Computed values

Ti3Mn2Hg (P4/mmm) by DFT-r2SCAN → net spin moment 0.00 μB/atom